First-principles data

With rev-vdW-DF2, we obtain for the band of the antisymmetric deformation of GeH3 bonded to Ge (2 modes per cell) at the reacting site after the step GeH4(g) → GeH3* + H* (at neighbouring atoms of two dimers in one row (bare Ge and bare Ge)) on (2×1) reconstruction of clean Si(001) (2.4 nm² cell) (remark: the product may have lower forms) an intensity-weighted average harmonic wavenumber of 844 cm^-1.